First-principles data

In experiments on SiO2 (P3221), the band gap is 9.0 eV (quartz, approximate). At the HSE06@PBE level, alpha-quartz SiO2 (space group P3221) shows a calculated energy band gap of 7.54 eV.
At the r2SCAN+D3(BJ) level, InGaSeTe (space group #160) shows a calculated energy band gap of 0.89 eV.
At the PBE0@PBE level, HfZrO$_4$ (hafnium zirconate) (space group #4) shows a calculated energy band gap of 6.42 eV.
At the DFT-PBE level, LaZnSbS (space group #129) shows a calculated energy band gap of 0.00 eV.